DFT (r2SCAN) predicts that BaYPd2P2 (P-3m1) has an imaginary part of the interband dielectric function at 3 eV of 4.9 and an imaginary part of the interband dielectric function at 5 eV of 6.2.
DFT (r2SCAN) predicts that Cu2 Hf1 Sn1 (No. 194) has an imaginary part of the interband dielectric function at 3 eV of 19 and an imaginary part of the interband dielectric function at 5 eV of 11.
DFT (r2SCAN) predicts that Ba3 Rh4 Si16 (No. 139) has an imaginary part of the interband dielectric function at 0.5 eV of 85, an imaginary part of the interband dielectric function at 0.75 eV of 60, an imaginary part of the interband dielectric function at 1 eV of 40, an imaginary part of the interband dielectric function at 1.25 eV of 24, an imaginary part of the interband dielectric function at 1.5 eV of 18 and an imaginary part of the interband dielectric function at 2 eV of 17.
r2SCAN+rVV10 predicts that BaCoGa (P4/nmm) has an imaginary part of the interband dielectric function at 0.5 eV of 24, an imaginary part of the interband dielectric function at 0.75 eV of 24, an imaginary part of the interband dielectric function at 1 eV of 21, an imaginary part of the interband dielectric function at 1.25 eV of 19, an imaginary part of the interband dielectric function at 1.5 eV of 18 and an imaginary part of the interband dielectric function at 2 eV of 12.